First-principles data

cesium plutonium fluoride CsPu2F6 in C2/m by r²SCAN -> magnetic moment on the plutonium atom 4.76 μB
sodium protactinium uranium sulfide Na2PaU2S6 in C2/m by r2SCAN+rVV10 -> magnetic moment on the protactinium atom 1.00 μB, magnetic moment on the uranium atom 2.46 μB
Sr-Fe-Ir compound Sr2FeIr2 in Immm by r²SCAN -> magnetic moment on the iridium atom 0.19 μB
rubidium sodium manganese bromide Rb3Na3MnBr8 in R-3m by r2SCAN+U+rVV10 -> magnetic moment on the manganese atom 4.60 μB